First-principles data

Q: What does r2SCAN+rVV10 give for Ba3N2H4 in R-3m?
A: The DOS effective mass of electrons m_de is 2.52 mₑ, the electron effective mass in the lightest direction is 0.80 mₑ, the maximum directional electron effective mass is 1.13 mₑ, the CB to CB+1 separation ΔE at the CBM k-point is 1.92 eV, the density of states effective mass of holes m_dh is 6.79 mₑ and the hole effective mass in the lightest direction is 1.57 mₑ.

Q: What does r2SCAN+D4 give for hexagonal NbHS2 in P6_3/mmc?
A: The DOS effective mass of electrons m_de is 2.50 mₑ, the minimum energy separation to the next conduction band for states near the CBM is 0.26 eV, the electron effective mass in the lightest direction is 0.72 mₑ, the maximum directional electron effective mass is 0.83 mₑ, the CB to CB+1 separation ΔE at the CBM k-point is 0.44 eV and the density of states effective mass of holes m_dh is 3.22 mₑ.

Q: What does r2SCAN+rVV10 give for monoclinic Bi2ICl in C2/m?
A: The DOS effective mass of electrons m_de is 0.23 mₑ, the electron effective mass in the lightest direction is 0.18 mₑ, the maximum directional electron effective mass is 0.44 mₑ, the CB to CB+1 separation ΔE at the CBM k-point is 0.35 eV, the density of states effective mass of holes m_dh is 0.45 mₑ and the hole effective mass in the lightest direction is 0.22 mₑ.

Q: What does r²SCAN give for monoclinic Na2ZrTeO6 in P2_1/c?
A: The DOS effective mass of electrons m_de is 0.99 mₑ, the electron effective mass in the lightest direction is 0.53 mₑ, the maximum directional electron effective mass is 0.56 mₑ, the CB to CB+1 separation ΔE at the CBM k-point is 0.93 eV, the density of states effective mass of holes m_dh is 5.97 mₑ and the hole effective mass in the lightest direction is 3.65 mₑ.

Task: estimate the r2SCAN+D4 result for orthorhombic TaNS in Pmmn.
Answer: DOS effective mass of electrons m_de 2.45 mₑ, minimum energy separation to the next conduction band for states near the CBM 0.00 eV, electron effective mass in the lightest direction 0.29 mₑ, maximum directional electron effective mass 7.17 mₑ, CB to CB+1 separation ΔE at the CBM k-point 0.18 eV and density of states effective mass of holes m_dh 0.46 mₑ

Task: estimate the r2SCAN+rVV10 result for zinc blende AgI.
Answer: DOS effective mass of electrons m_de 0.20 mₑ, electron effective mass in the lightest direction 0.21 mₑ, maximum directional electron effective mass 0.21 mₑ, CB to CB+1 separation ΔE at the CBM k-point 4.53 eV, density of states effective mass of holes m_dh 2.12 mₑ and hole effective mass in the lightest direction 0.81 mₑ
Experiment gives AgI (phase not stated) an electron mass of 0.53 m_e (weighted average over directions).

Task: estimate the r²SCAN result for AgCuI2 in P4/nmm.
Answer: DOS effective mass of electrons m_de 0.27 mₑ, electron effective mass in the lightest direction 0.27 mₑ, maximum directional electron effective mass 0.32 mₑ, CB to CB+1 separation ΔE at the CBM k-point 1.83 eV, density of states effective mass of holes m_dh 3.03 mₑ and hole effective mass in the lightest direction 0.96 mₑ

Q: What does r²SCAN give for rhombohedral LiYS2 in R-3m?
A: The DOS effective mass of electrons m_de is 1.25 mₑ, the electron effective mass in the lightest direction is 0.46 mₑ, the maximum directional electron effective mass is 0.57 mₑ, the CB to CB+1 separation ΔE at the CBM k-point is 3.31 eV, the density of states effective mass of holes m_dh is 2.71 mₑ and the hole effective mass in the lightest direction is 0.45 mₑ.

Task: estimate the r2SCAN+rVV10 result for trigonal AgCdScI6 in P312.
Answer: DOS effective mass of electrons m_de 0.92 mₑ, electron effective mass in the lightest direction 0.51 mₑ, maximum directional electron effective mass 0.67 mₑ, CB to CB+1 separation ΔE at the CBM k-point 0.48 eV, density of states effective mass of holes m_dh 1.23 mₑ and hole effective mass in the lightest direction 0.79 mₑ

Q: What does r2SCAN+rVV10 give for In3P2SBr in Pmn21?
A: The DOS effective mass of electrons m_de is 0.16 mₑ, the electron effective mass in the lightest direction is 0.15 mₑ, the maximum directional electron effective mass is 0.20 mₑ, the CB to CB+1 separation ΔE at the CBM k-point is 0.53 eV, the density of states effective mass of holes m_dh is 1.44 mₑ and the hole effective mass in the lightest direction is 0.42 mₑ.

Task: estimate the r2SCAN+rVV10 result for Ag2CdGeSe4 in I-4.
Answer: DOS effective mass of electrons m_de 0.08 mₑ, electron effective mass in the lightest direction 0.09 mₑ, maximum directional electron effective mass 0.09 mₑ, CB to CB+1 separation ΔE at the CBM k-point 2.12 eV, density of states effective mass of holes m_dh 1.62 mₑ and hole effective mass in the lightest direction 0.75 mₑ

Q: What does r2SCAN+rVV10 give for InOBr in Pmmn?
A: The DOS effective mass of electrons m_de is 0.28 mₑ, the electron effective mass in the lightest direction is 0.25 mₑ, the maximum directional electron effective mass is 0.32 mₑ, the CB to CB+1 separation ΔE at the CBM k-point is 2.63 eV, the density of states effective mass of holes m_dh is 5.12 mₑ and the hole effective mass in the lightest direction is 0.58 mₑ.

Task: estimate the r²SCAN result for AuScO2 in R-3m.
Answer: DOS effective mass of electrons m_de 1.21 mₑ, electron effective mass in the lightest direction 0.36 mₑ, maximum directional electron effective mass 1.04 mₑ, CB to CB+1 separation ΔE at the CBM k-point 1.29 eV, density of states effective mass of holes m_dh 2.32 mₑ and hole effective mass in the lightest direction 0.36 mₑ

Task: estimate the r2SCAN+rVV10 result for trigonal GaAsCl in P-3m1.
Answer: DOS effective mass of electrons m_de 0.48 mₑ, electron effective mass in the lightest direction 0.11 mₑ, CB to CB+1 separation ΔE at the CBM k-point 1.01 eV, density of states effective mass of holes m_dh 1.61 mₑ, hole effective mass in the lightest direction 0.43 mₑ and maximum eigenvalue of the hole effective-mass tensor 14.97 mₑ

Task: estimate the r2SCAN+rVV10 result for infinite-layer SrFeO2.
Answer: DOS effective mass of electrons m_de 0.49 mₑ, electron effective mass in the lightest direction 0.15 mₑ, maximum directional electron effective mass 0.93 mₑ, CB to CB+1 separation ΔE at the CBM k-point 1.34 eV, density of states effective mass of holes m_dh 5.48 mₑ and hole effective mass in the lightest direction 0.54 mₑ

Task: estimate the r²SCAN result for Sr2InSbO6 in P21/c.
Answer: DOS effective mass of electrons m_de 0.38 mₑ, electron effective mass in the lightest direction 0.35 mₑ, maximum directional electron effective mass 0.41 mₑ, CB to CB+1 separation ΔE at the CBM k-point 2.99 eV, density of states effective mass of holes m_dh 3.98 mₑ and hole effective mass in the lightest direction 2.24 mₑ